crystal; system; theory; remark; result
initially bare wurtzite ZnO(10-10), then modified (O replaced by 2 F: 6.0 per nm²); recoil ejection of ZnF from the surface, kick along the outward normal to the group ZnF as a whole with ligands that it shared with its neighbours, which has 1 Zn-O, 2 Zn-F and 1 F-Zn bonds to the surface and whose Zn lies 0.75 Å below the highest atom, 1.34 nm² cell at 0 K, one trajectory after a recoil of 12.09 eV, the departing fragment being the kicked atoms with any ligands that hung on them, less any that have broken away; r2SCAN molecular dynamics; may be off, as the trajectory didn't conserve energy well; "kinetic energy of the leaving fragment in the normal direction, t = 9.93 fs 11.21 eV; kinetic energy of the leaving fragment in the normal direction, t = 20.69 fs 9.81 eV; kinetic energy of the leaving fragment in the normal direction, t = 31.98 fs 8.25 eV; kinetic energy of the leaving fragment in the normal direction, t = 44.39 fs 6.53 eV; kinetic energy of the leaving fragment in the normal direction, t = 58.72 fs 4.67 eV; kinetic energy of the leaving fragment in the normal direction, t = 73.52 fs 3.00 eV"
hydroxylated monoclinic ZrO2(-111), with 4.5 bridging OH per nm²; recoil ejection of Zr from the surface, kick along the outward normal to the Zr atom, which has 6 Zr-O bonds to the surface and lies 2.05 Å below the highest atom, 1.33 nm² cell at 0 K, one trajectory after a recoil of 23.0 eV, the departing fragment being the kicked atoms with any ligands that hung on them, less any that have broken away; r2SCAN molecular dynamics; may be off, as the trajectory didn't conserve energy well; "kinetic energy of the leaving fragment in the normal direction, t = 90.88 fs 0.72 eV; kinetic energy of the leaving fragment in the normal direction, t = 131.77 fs 0.99 eV; kinetic energy of the leaving fragment in the normal direction, t = 166.27 fs 2.26 eV; kinetic energy of the leaving fragment in the normal direction, t = 192.8 fs 1.64 eV"